Simulation summary

## NpPd2Si2 in I4/mmm
r²SCAN results
enthalpy of formation: -0.84 eV atom⁻¹

## orthorhombic Li₅O₂F in Imm2, orthorhombic
r²SCAN results
enthalpy of formation: -2.22 eV atom⁻¹

## tetragonal potassium pentafluorotellurate in P4/nmm, tetragonal
r²SCAN results
enthalpy of formation: -2.57 eV atom⁻¹

## hexagonal CaNi₂ intermetallic in P6₃/mmc, hexagonal
r²SCAN results
enthalpy of formation: -0.10 eV atom⁻¹

## tetragonal BaPdAl intermetallic in P4/nmm, tetragonal
r2SCAN+rVV10 results
enthalpy of formation: -0.59 eV atom⁻¹

## diamond cubic Si in Fd-3m
r²SCAN results
enthalpy of formation: 0.00 eV atom⁻¹

## ScW2B6 in P6/mmm
r²SCAN results
enthalpy of formation: -0.47 eV atom⁻¹

## tetragonal KPd₂AlBi intermetallic in I4/mmm, tetragonal
r2SCAN+rVV10 results
enthalpy of formation: -0.59 eV atom⁻¹

## monoclinic VFeAs₂ (vanadium iron arsenide) in P2₁/m, monoclinic
r²SCAN results
enthalpy of formation: -0.35 eV atom⁻¹

## monoclinic BaSeS in Cc, monoclinic
r²SCAN results
enthalpy of formation: -1.63 eV atom⁻¹

## Ti2CuCd in P4mm
PBEsol results
enthalpy of formation: -0.09 eV atom⁻¹

## orthorhombic Ca₂MgAs₂ (calcium magnesium arsenide) in Cmc2₁, orthorhombic
r2SCAN+rVV10 results
enthalpy of formation: -1.27 eV atom⁻¹

## orthorhombic La₃Tl₅ intermetallic in Cmcm, orthorhombic
r²SCAN results
enthalpy of formation: -0.54 eV atom⁻¹

## pyrochlore Lu₂Pt₂O₇
r²SCAN results
enthalpy of formation: -2.23 eV atom⁻¹

## trigonal AcMgI (actinium magnesium iodide) in P3̄m1, trigonal
vdW-DF-cx results
enthalpy of formation: -0.60 eV atom⁻¹

## tetragonal LaFeGe₃ (lanthanum iron germanide) in I4mm, tetragonal
r²SCAN results
enthalpy of formation: -0.45 eV atom⁻¹